Simulation summary

1. orthorhombic lead cadmium sulfide (Pb₂CdS₃) (space group Imm2, orthorhombic): r2SCAN meta-GGA calculated minimum direct band gap 1.516 eV
2. monoclinic Sn₂SSe₃ (space group Cm, monoclinic), nanosheet, thickness 1 layer: HISS calculated minimum direct band gap 1.959 eV
3. ScTaS4 (space group P2/m), sheet, 1 layer: sX-LDA calculated minimum direct band gap 0.394 eV
4. BaSiTe3 (space group P-1), (001) surface, 7.9 Å film: HSE12 calculated minimum direct band gap 2.266 eV